RbAgF6 (R-3) | evGW0@r2SCAN | calculated band gap: 6.23 eV
LiCa2AgCl6 (R3), at 0.5 GPa | HSEsol | calculated band gap: 5.13 eV
Mo4S3SeTe4 (P3m1), +1.5% biaxial strain in the (0001) plane | DFT (LDA) | calculated band gap: 0.00 eV
C2H6Zn (P2_1/c), 6 GPa | HSE06+D3 | calculated band gap: 5.05 eV
Ag2CeN2 (P-3m1), +2.4% biaxial strain in the (0001) plane | hybrid DFT (HSE06) | calculated band gap: 0.80 eV
Ba4YBiO8 (Cmmm) | DFT (r2SCAN) | calculated band gap: 2.11 eV
Mg2Cd5S7 (R3m) | hybrid DFT (HSE06) | calculated band gap: 2.51 eV
ordered BaRu2As1.5P0.5 (Amm2) | DFT (r2SCAN) | calculated band gap: 0.00 eV
Ga2Si2O7 (C2/m), in the unit cell of In2Si2O7 | hybrid DFT (HSE06) | calculated band gap: 3.86 eV
W2Rh2CoAl5 (P1), ordered, space group P1 | hybrid DFT (HSE06) | calculated band gap: 0.00 eV
Sc5GaN6 (C2/m) | evGW0@PBEsol | calculated band gap: 1.61 eV
2H-BaNiO3 (P6_3/mmc) | WC | calculated band gap: 1.18 eV
Hf2ZrSe3Te3 (P3m1) | r2SCAN+rVV10 | calculated band gap: 0.00 eV
SiCl2F3I (Cmce), at 0.5 GPa | r2SCANh | calculated band gap: 2.90 eV
Eu4PdCuZn2 (P-6m2) | HSE03 | calculated band gap: 0.00 eV
Si2CN4 (Aea2), (010) plane strained biaxially by -4.5% | DFT (LDA) | calculated band gap: 4.18 eV